Computed values

Sc5FeZn4 in P4/mmm, (110) surface, 9.1 Å film by r²SCAN (remark: doubtful) -> work function 3.71 eV
CoNiInSb (100) surface in P2$_{1}$, monoclinic, 14.6 Å slab by r2SCAN+rVV10 -> density of states within about 0.2 eV of the Fermi level 0.613 states/eV per atom
YScB4 in P6/mmm by r2SCAN+rVV10 -> density of states within about 0.4 eV of the Fermi level 0.286 states/eV per atom
hafnium(IV) silicate in I4$_{1}$/amd, tetragonal, substitutional Ge on the Si site (GeSi), substitution level 1/8 by r²SCAN -> lattice constant a 6.593 Å, lattice constant c 6.007 Å, mean distance from the doped site to its 4 nearest neighbours 1.730 Å, change in volume per atom 0.950 %
beta1-K2ThF6, substitutional O impurity at the F site (10-fold site), doped with 8.33% oxygen by GGA-PBEsol -> net spin moment of the cell 1 μB, largest spin moment on one atom 0.837 μB
Fe$_{8}$Ir (100) surface in I4/mmm, tetragonal, 8.5 Å slab by r²SCAN -> calculated band gap 0.00 eV
PuCoC2 in Amm2 by HSE -> magnetic moment 1.25 μB per atom
Zr$_{2}$CoSi$_{2}$ in C2/m, monoclinic by WC -> density of states within about 0.2 eV of the Fermi level 0.721 states/eV per atom
HfSnS$_{3}$Se (110) surface in Imm2, orthorhombic, 5.2 Å slab by TASK -> ionization energy 6.15 eV
NiTa2O6 in P42/mnm, Hf substituting for Ni, 1 in 4 by r²SCAN -> net spin moment of the cell 4 μB, largest spin moment on one atom 1.482 μB
CuAgIn$_{2}$Te$_{4}$ in Pm, monoclinic by r²SCAN -> density 5.893 g/cm³, mean distance to the nearest neighbour 2.684 Å, mean distance from Cu to its 4 nearest neighbours 2.604 Å, mean distance from Ag to its 4 nearest neighbours 2.777 Å
CoCl3 in R-3, sheet, 1 layer by HSE12s -> calculated smallest direct gap 3.849 eV
Cu2HfSe3 in C2/m by MACE-MPA-0 (machine-learned potential) -> shear modulus (Hill average) 19.97 GPa, Young's modulus (Hill average) 51.65 GPa, Poisson's ratio (Hill average) 0.293, longitudinal speed of sound in a polycrystal 3.130 km/s, transverse speed of sound in a polycrystal 1.693 km/s, elastic Debye temperature 202.1 K
KLiMgO$_{2}$ in C2/m, monoclinic, neutral missing Mg atom (VMg), 30-atom supercell by DD-RSH-CAM (remark: doubtful) -> calculated widest gap near the Fermi level 3.966 eV, calculated gap between filled and empty levels 3.966 eV
Cd$_{8}$SeTe$_{7}$ in P3m1, trigonal, substitutional Bi on the Te site (BiTe) (site 1 of 7), substitution level 1/21 by LDA (remark: doubtful: it includes the strain energy of another functional's geometry) -> substitution energy 1.78 eV
InSbTe2, S substituting for Te (5-fold site) in a sheet, 1 in 16 by HSE (remark: doubtful: it includes the strain energy of another functional's geometry) -> substitution energy -0.16 eV
NiBiSe, (001) film, thickness ≈ 9 Å, In substituted for the outermost Bi by r²SCAN -> density of states within about 0.2 eV of the Fermi level 0.543 states/eV per atom
Cs3Rb2AuBi2 in R-3m by HSE -> calculated band gap 0.93 eV
In$_{3}$Ga$_{4}$PAs$_{6}$ in Cm, monoclinic by GGA-PBEsol -> calculated gap between filled and empty levels 0.000 eV
Ti$_{2}$Ru (010) surface in Cmcm, orthorhombic, 6.6 Å slab by r2SCAN+D3(BJ)-ATM -> density of states within about 0.2 eV of the Fermi level 1.355 states/eV per atom
RuCo$_{6}$Rh$_{2}$ in Immm, orthorhombic by MACE-MPA-0 (machine-learned potential) -> volume 12.2 Å³ per atom
MgScRhPt in F-43m, cubic, neutral missing Pt atom (VPt), 32-atom supercell by v2-sregTM -> density of states within about 0.4 eV of the Fermi level 0.454 states/eV per atom
In$_{7}$GaSe$_{5}$S$_{3}$ in Pm, monoclinic, sheet, layer count 1 by r2SCAN+rVV10 -> hole mass (harmonic mean over directions) 4.152 m_e
Pd$_{6}$CuGa in P4/mmm, tetragonal, neutral N in an interstitial position (N$_\text{i}$), 32-site supercell, all Δμ = 0 relative to the elemental phases by WC (remark: doubtful: it includes the strain energy of another functional's geometry) -> formation energy 1.31 eV